Simulation summary

Crystal	Symmetry	System	Method	V/N [A^3/atom]
cubic RuCuAl	F-43m	+1.5% isotropic strain within the (111) plane	PET-MAD-S 1.6 (machine-learned potential)	15
GaAl3O6	R3	+2.4% biaxial strain in the (0001) plane	CHGNet 0.3.0 (machine-learned potential)	9
trigonal Al6P5As	P3m1	-1% isotropic strain within the (0001) plane	CHGNet 0.3.0 (machine-learned potential)	21
HgZn4S5	R3m	+0.5% uniaxial strain along [1-100]	MACE-MPA-0 (machine-learned potential)	21
trigonal ordered InP0.5As0.5	P3m1	-	SevenNet-0 (machine-learned potential)	28
orthorhombic ordered Hf0.5Ti0.5Si2	Amm2	uniaxial strain ∥ [100]: +0.75%	revPBE	16
orthorhombic CuHfTiAs3	Pmm2	-	PBEsol	17
monoclinic InAlO3	Cm	-3% isotropic strain within the (001) plane	PBEsol	11